a near-interface Ga dangling bond backed by three N, SiO<sub>2</sub> on the polar faces of GaN (0.7 Å into the GaN from interface 1, the Ga face, (0001), of GaN against SiO2, total charge 0, reaction: Ga• + NH3 → Ga-NH2 + H) was studied in r2SCAN+rVV10 (remark: one path at one site in one model; the released atom ends up bonded, not free; only one step of a longer route, starting from an intermediate; not checked against measurements), where its E<sub>a</sub>,fwd equals 1.40 eV, its activation energy for the reverse reaction, E<sub>a</sub>,r equals 0.32 eV and its reaction energy ΔE<sub>r</sub> (E<sub>FS</sub> − E<sub>IS</sub>) equals 1.08 eV.

Li interstitial in a-HfSiO<sub>4</sub> (electron chemical potential at midgap) was studied in HSE06 on r2SCAN geometries (remark: not checked against measurements; a learned potential made the glass), where its equilibrium charge state equals 1 e.

Within rev-vdW-DF2, Nb substituting for one Al atom at a depth of 5.7 Å in Al-terminated NiAl(100) (remark: this method missed its lab check on pure metals; the clean slab may be magnetic) is found to have a Nb_Al defect formation energy with chemical potentials from solid Nb and solid Al of 1.65 eV.

Within PBEsol, Bi diffusion along the coincidence-site-lattice interface between Rh(111) and O-terminated α-quartz SiO<sub>2</sub>(0001) (surface cell ratio 13:4, misorientation 13.9°, ε1 = -1.5% and ε2 = -1.5% in SiO<sub>2</sub>) (remark: the same calculation in r2SCAN missed its lab check; an idealized interface; metastable, as the host can rebuild around the defect; the defect probably lies lower away from the interface) is found to have an E<sub>segr</sub> vs the solute in its ground-state site in bulk Rh (<0 = bound) of -1.88 eV.

the reaction Al(CH3)2Cl* → Al(CH3)Cl* + CH3* on Al-terminated RuAl(100) precovered with 2.5 Me-amd per nm² (1.61 nm² cell, Me-amd: N,N'-dimethylacetamidinate) was studied in RPBE//rev-vdW-DF2 (remark: the layer rearranges into a higher form than its reference, and a lower one may exist; the reactant is unbound in this method, so this means little), where its activation energy from the adsorbed reactant equals 0.77 eV.

a N<sub>2</sub> molecule at an interstitial site in amorphous InGaZnO with an In:Ga:Zn ratio of 2:3:1 was studied in HISS (remark: a learned potential made the glass; not checked against measurements; a lower hop is often missed; one hop doesn't show how mobile it is), where its scatter (one standard deviation) among sites beside voids of the barrier for the easiest single jump of N<sub>2</sub> to another position in charge state 0 equals 0.82 eV.

an isolated Pt adatom on monolayer WSe<sub>2</sub> under 3% biaxial tensile strain was studied in transition-state theory on r2SCAN+rVV10 (remark: this method missed its lab check on barriers), where its adatom hop rate per path along the easy diffusion direction at 25 °C equals 0.29 s⁻¹, its adatom hop rate per path along the easy diffusion direction at 100 °C equals 130 s⁻¹, its adatom hop rate per path along the easy diffusion direction at 250 °C equals 130000 s⁻¹ and its adatom hop rate per path along the easy diffusion direction at 400 °C equals 6.4e+06 s⁻¹.

In-doped wurtzite CdSe (P6₃mc) with In on 2.78% of the Cd sites (4.9×10²⁰ cm⁻³) (neutral dopants in a periodic supercell, lattice constants fixed at the undoped r2SCAN+rVV10 values, without SOC) was studied in HSE06 on r2SCAN geometries (remark: this method missed its lab check), where its m<sub>opt</sub>,∥c (undoped host, RBA, matched electron concentration) equals 0.294 m₀ and its optical effective mass perpendicular to the c axis (undoped host, rigid bands, same electron concentration) equals 0.326 m₀.

Within ωB97M-V/SMD//B3LYP-D4, HF-induced Si–N bond scission at the Si(OH)<sub>2</sub>-NH unit of the silicon nitride model ring Si(OH)<sub>2</sub>NH(SiH<sub>2</sub>NH) in water (extra explicit H2O: 3, etchant: 1 mol/L, pathway: direct, no adduct) (remark: this method missed its lab check; ωB97M-V's Si-N barriers are far below those from measured etch rates) is found to have a contribution of the gas-phase electronic energy to Δ‡G at T = 25 °C of -50.7 kJ mol⁻¹, a solvation contribution to the Gibbs free energy of activation (implicit solvent, 25 °C) of 5.8 kJ mol⁻¹, a zero-point vibrational energy (ZPVE) contribution to the Gibbs energy of activation at 25 °C of 15.1 kJ mol⁻¹, a thermal enthalpy contribution to ΔG‡ at 25 °C of -0.2 kJ mol⁻¹ and an entropic barrier −TΔS‡ at 25 °C of 50.8 kJ mol⁻¹.

Within RPBE ΔSCF on r2SCAN+rVV10 geometries, an N atom (bonded to 2 C and Si) of intact adsorbed SiH2(NMe2)2 on clean Cu(111) (coverage 1.14 × 10¹⁴ cm⁻²) (remark: its lab check passed, but had no case like this; the hole is probably overscreened in this small cell) is found to have a N 1s binding energy (referenced to the Fermi level, calibrated to one measured line) of 398.70 eV.

Within PBEsol on HSE06 geometries, interstitial O (charge +1; spin moment 1 μB; 4.2 Å into the amorphous HfO2 from the interface; nearest its centre are O at 0.0 Å, O at 1.3 Å and Hf at 2.4 Å) in a stack of amorphous HfO2 on amorphous InGaZnO4 (remark: atoms' shifts narrowly missed their lab check; one small model of the interface; includes a wider rearrangement of the stack; atoms move off their sites) is found to have a defect-induced Hf 4f core-level binding-energy shift without final-state effects, for an individual atom 2.7 Å from the defect centre of 0.39 eV, a defect-induced O 1s BE shift without final-state effects (mean of 2 atoms 2.8 Å from the defect center) of 0.12 eV, a defect-induced O 1s core-level binding-energy shift without final-state effects, for an individual atom 2.9 Å from the defect centre of 0.11 eV, a defect-induced O 1s core-level binding-energy shift without final-state effects, for an individual atom 3.4 Å from the defect centre of 0.19 eV, a defect-induced Hf 4f core-level binding-energy shift without final-state effects, for an individual atom 3.4 Å from the defect centre of 0.26 eV and a defect-induced O 1s core-level binding-energy shift without final-state effects, for an individual atom 3.5 Å from the defect centre of 0.25 eV.

Within r2SCAN, a substrate-free layer, 3.08 nm thick, parallel to the (111) plane of rhodium in Fm-3m, cubic (14 layers of atoms, upper face decorated with ordered oxygen adatoms (8 nm⁻²), J ∥ [10-1], T = 300 K, decomposed by projected weight in spheres around the atoms) is found to have a ballistic conductance fraction on the O adatoms of 0.4 %, a fraction of the ballistic conductance carried by layer 1 from the top of 6.4 %, a fraction of the ballistic conductance carried by layer 2 from the top of 7.3 %, a fraction of the ballistic conductance carried by layer 3 from the top of 6.9 %, a fraction of the ballistic conductance carried by layer 4 from the top of 6.9 % and a fraction of the ballistic conductance carried by layer 5 from the top of 7.1 %.

Within DD-r2SCAN, N<sub>P</sub>–Si<sub>Ga</sub> in gallium phosphide (lowest-energy configuration for each charge state) (remark: not checked against measurements) is found to have a defect relaxation volume for q = 0 of -23.6 Å^3, a rate of change of formation energy with (001) in-plane biaxial tensile strain at charge 0 of 153 meV/%, a lowest slope of formation energy vs. tensile strain among defect orientations, uniaxial stress along [110], charge 0 of 75 meV/% and a strain derivative of the defect formation energy for uniaxial stress along [110] (tensile strain positive), charge state 0, maximum over defect orientations of 76 meV/%.

Within HISS, a non-defective Zn–O bond near the interface of amorphous Al<sub>2</sub>O<sub>3</sub> on the ZnO(11-20) surface (0.1 Å into the ZnO from interface 1, total charge 0, reaction: Zn-O + H2 → Zn-H + H-O) (remark: one path at one site in one model; the reactants have a lower arrangement; not checked against measurements) is found to have an E<sub>a</sub>,fwd of 0.16 eV and a reaction energy ΔE<sub>r</sub> (E<sub>FS</sub> − E<sub>IS</sub>) of -0.22 eV.

An O atom (bonded to 3 In and 1 Zn; 2.91 Å from the defect) at interstitial H (charge +1; as a hydroxyl; nearest metals Zn at 2.4 Å, Zn at 2.4 Å, In at 2.7 Å, In at 2.9 Å and Ga at 3.0 Å) in amorphous InGaZnO_x (In/Ga/Zn molar ratio 3/1/1) was studied in LAK on r2SCAN geometries (remark: such values missed their lab check; a learned potential made the glass), where its oxygen-17 quadrupolar coupling C_Q equals -0.91 MHz.

One NH3 molecule in amorphous GeO2 (at one cell's lowest site, centred 2.58 Å from the nearest atom of the undisturbed glass, closest contact N to Ge 2.02 Å, at rest) was studied in r2SCAN+rVV10 (remark: a learned potential made the glass), where its total Bader charge of the molecule equals 0.20 e, its largest bond distance within the molecule equals 1.033 angstrom, its maximum atomic displacement of the glass equals 0.52 angstrom and its energy cost of deforming the glass equals 0.93 eV.

Within DD-PBE0 on HSE06 geometries, Sc<sub>Hf</sub>–V<sub>O</sub> in HZO in Pc, monoclinic (polar orthorhombic phase, Hf and Zr in alternate (001) planes, charge 0, spin 1/2, on the O site with 2 Hf and 1 Zr at a mean 2.11 Å, about C1 symmetry, nucleus: Sc with 6 O at 2.11 to 2.29 Å, part of the defect, 3.91 Å from the atom with the most spin) is found to have an integrated spin magnetization in the atom's Voronoi volume of 0.198 electrons.

Within r2SCAN, atomic Y incorporated interstitially in a-C:H ([H] = 36 at.%) (net charge +1, Fermi energy at midgap, cell average over ground-state sites) (remark: not checked against measurements; the glass is a bond-switching model; an electronic state is unsure; the glass settled further in some cells) is found to have a solution energy with bulk yttrium as the reference state of -0.25 eV and a solution energy with a gas-phase Y atom as reference of -4.36 eV.

Within LAK with a full core hole on r2SCAN geometries, an O atom (neighbours Zn at 1.96 Å (which has 4 O), Zn at 1.99 Å (4 O), In at 2.20 Å (5 O), In at 2.26 Å (6 O)) in indium zinc oxide (amorphous, 1 In per 2 Zn) (quenched structure 2, no defects, broadening of 1 eV, energy axis shifted so the ZnO peak matches experiment) (remark: such values missed their lab check; a learned potential made the glass) is found to have an O K-edge absorption threshold (taken at a cross-section of 0.25 Mb) of 531.64 eV, a centroid energy of the O K-edge absorption spectrum between 528 and 548 eV of 538.23 eV, a X-ray absorption peak energy E<sub>p</sub> (O K edge, 1st of 3 peaks) of 533.4 eV, an E<sub>peak</sub> (O K-edge XAS, 2nd of 3 peaks) of 540.8 eV and an O K-edge XANES peak position (peak 3 of 3) of 543.7 eV.

Within r2SCAN+rVV10, a shorted metal-ferroelectric-metal structure of Pca2_1 ZrO<sub>2</sub>(001) with W(110) as top and bottom electrodes (8 cation planes thick, bcc W strained to fit the film, abrupt single-domain model, polarization counted from cubic fluorite, with 1 O added for each outermost cation at its top interface, polarized toward the top interface) (remark: the same calculation in HSE06 missed its lab check) is found to have an electron SBH at the interface on the tail side of the polarization vector of 1.52 eV, an electron Schottky barrier height with polarization pointing toward the interface of 1.29 eV, a hole Schottky barrier height with polarization pointing away from the interface of 2.89 eV and a hole Schottky barrier height with polarization pointing toward the interface of 3.12 eV.

Hg on Sn's site in rutile SnO2 in P42/mnm (net spin 1 μB at charge -1 and 0 μB at charge -2) was studied in DD-r2SCAN, where its E(-/2-) - E<sub>VBM</sub> equals 2.63 eV and its E<sub>CBM</sub> - E(-/2-) equals 1.36 eV.

Within HSE06, Mg<sub>In</sub>–F<sub>i</sub> in bixbyite indium oxide in Ia-3, cubic (charge -1, spin 1/2, on the In site with 6 O at a mean 2.18 Å, about C1 symmetry, nucleus: In with 6 O at 2.15 to 2.28 Å and 1 F at 2.16 Å, 2.18 Å from the atom with the most spin) (remark: a lower, rearranged state exists) is found to have a NQCC of ¹¹⁵In of -104 MHz, an EFG asymmetry (V<sub>xx</sub> − V<sub>yy</sub>)/V<sub>zz</sub> of 0.86, an integrated spin magnetization in the atom's Voronoi volume of -0.005 electrons, an integrated s spin density inside the atomic PAW sphere of -0.003 electrons and a N<sub>p</sub>↑ − N<sub>p</sub>↓ in the atom's PAW sphere of -0.005 electrons.

polar orthorhombic Hf<sub>0.5</sub>Zr<sub>0.5</sub>O<sub>2</sub> (space group Pca2₁) (lattice-matched to the polar phase's (011) plane under -1% biaxial strain, own minimum-energy orientation, cation disorder from a single Hf<sub>16</sub>Zr<sub>16</sub>O<sub>64</sub> SQS) was studied in PBEsol (remark: not checked against measurements), where its ΔE relative to the polar Pca2_1 film equals 0.0 meV per formula unit.

Within PBEsol on HSE06 geometries, scandium at the silicon position paired with vanadium at the silicon position in 4H-silicon carbide in P6<sub>3</sub>mc, hexagonal (4H polytype, charge -1, spin 1/2, on the quasi-cubic site of Si and the quasi-cubic site of Si, about C1 symmetry, nucleus: Si with 4 C at 1.82 to 1.89 Å, 3.14 Å from the atom with the most spin) (remark: the isotropic part lacks core polarization) is found to have an isotropic ²⁹Si hyperfine parameter A<sub>iso</sub> of -44.6 MHz and a ²⁹Si dipolar hyperfine coupling T (A∥ = a<sub>iso</sub> + 2T) of -2.46 MHz.

Within r2SCAN on HSE06 geometries, C on Al's site next to Y on Al's site in alpha-Al2O3 in R-3c (charge 0, spin 1/2, about C1 symmetry) is found to have a net unpaired spin on all aluminum atoms combined of 0.04 electrons, a net unpaired spin on all carbon atoms combined of 0.67 electrons, a net unpaired spin on all oxygen atoms combined of 0.28 electrons and a net unpaired spin on all yttrium atoms combined of 0.01 electrons.

Within G0W0@ωB97X-D3(BJ)//ωB97X-D3(BJ), gaseous P4 (name: tetraphosphorus) (remark: not checked against measurements) is found to have a BE of occupied level 5 (levels counted from the highest, degeneracies grouped) of 24.8 eV.

Within r2SCAN+rVV10 + harmonic transition-state theory on rescaled rev-vdW-DF2 geometries and vibrations, O diffusion away from the bulk at the Sc-terminated ScSi(010) surface (axes c < a < b, 1.7 O atoms/nm², from its most stable site 2.15 to 4.3 Å deep to that up to 2.15 Å deep) (remark: not checked against measurements; run without spin, though it may be magnetic) is found to have a log10 k (k in s⁻¹) at 200 °C of 0.7, a log10 k (k in s⁻¹) at 300 °C of 2.8 and a log10 k (k in s⁻¹) at 400 °C of 4.3.

Within DD-PBE0 on HSE06 geometries, Al<sub>Mg</sub>–Sc<sub>Mg</sub> in magnesium oxide (charge +1, spin 1/2, about C2v symmetry, nucleus: Al with 6 O at 1.93 to 1.99 Å, part of the defect, 3.02 Å from the atom with the most spin) (remark: the isotropic part lacks core polarization) is found to have a ²⁷Al isotropic hyperfine coupling constant of 49.7 MHz and a ²⁷Al anisotropic hyperfine constant b (A∥ = a + 2b) of 0.59 MHz.

the surface step SiH<sub>2</sub>I<sub>2</sub>* → SiH<sub>2</sub>I* + I* on the Ni termination of δ-Ni<sub>2</sub>Si(100) (cell axes b < a < c) covered beforehand with 2.9 PF<sub>3</sub> per nm² (simulation cell of 1.05 nm² in the surface plane) was studied in rev-vdW-DF2 (remark: this method missed its lab check on clean surfaces' barriers; the layer rearranges into a higher form than its reference, and a lower one may exist; a pose with a barely broken bond is lower; an adsorbate has partly split; an adsorbed state may be short-lived; it may split as it lands), where its activation energy from the adsorbed reactant equals 0.32 eV.

The band of the skeletal bend at C bonded to Co, O and three Ru (one mode per cell) at the reacting site after the step CoCp(CO)2 → Co(C5H5)(CO)* + CO* on clean Ru(0001) (lateral cell size 1.0 nm²) was studied in PBEsol (remark: not checked against measurements; the product may have lower forms), where its infrared band strength per cell for out-of-plane polarisation equals 0.0 km/mol.

The open step along [11-2] on the (111) surface of NiSi2 (fluorite structure, unreconstructed, terrace ending in a whole Si-Ni-Si layer, one layer high, from the vicinal (375) surface with terraces 9.5 Å wide, second lowest-energy edge termination in PBEsol at midway chemical potentials, whose least coordinated atom is Si with 5 neighbours, stoichiometric) was studied in r2SCAN+rVV10 on rescaled PBEsol geometries (remark: this method missed its lab check), where its formation energy per step-edge period equals 1170 meV and its step energy per unit length equals 177.7 meV/Å.

Within transition-state theory with Eckart tunneling on r2SCAN-D4//ωB97X-D3(BJ), the oxidative addition Pt(PF<sub>3</sub>)<sub>3</sub>(g) + CH<sub>4</sub>(g) → PtH(CH<sub>3</sub>)(PF<sub>3</sub>)<sub>3</sub>(g) (remark: the same calculation in ωB97M-V missed its lab check on rates; may be far slower at low pressure) is found to have a decadic logarithm of the reaction rate constant in cm³ per molecule per second at 100 °C in the high-pressure limit of -29.9, a decadic logarithm of the reaction rate constant in cm³ per molecule per second at 200 °C in the high-pressure limit of -26.4, a decadic logarithm of the reaction rate constant in cm³ per molecule per second at 300 °C in the high-pressure limit of -24.0 and a decadic logarithm of the reaction rate constant in cm³ per molecule per second at 400 °C in the high-pressure limit of -22.3.